Computed values

Q: What does r2SCAN give for Sc<sub>2</sub>Ti<sub>2</sub>Ge<sub>2</sub>C [I4/mmm, #139]?
A: The Curie temp. is 232 K, the magnetic ordering temperature in the mean-field approximation is 279 K, the paramagnetic Curie–Weiss temperature is 279 K and the bandwidth of spin-wave excitations is 274 meV.

Task: estimate the r²SCAN+U result for MgCr<sub>3</sub>(SO<sub>4</sub>)<sub>6</sub> [R3, #146].
Answer: Curie temp. 81 K, magnetic ordering temperature in the mean-field approximation 151 K, paramagnetic Curie–Weiss temperature 120 K, bandwidth of spin-wave excitations 78 meV, stiffness constant D in the magnon dispersion E = Dq² 82 meV Å² and exchange constant A 0.62 pJ/m